| crystal | system | method | remark | formation energy of the defect with charge q = +4 [eV] |
|---|---|---|---|---|
| Ga vacancy near the interface of Al2O3 on GaN(0001) | 1.6 Å into the GaN from interface 2, the N face, (000-1), of GaN against Al2O3, at a site bonded to 4 N, Fermi level at the VBM of GaN, against α-Ga | HISS | one site in one model; the defect moves or rebonds away from this site; not converged with the cell's size; a hybrid's energy for a metal is a doubtful reference; not checked against measurements | 2.01 |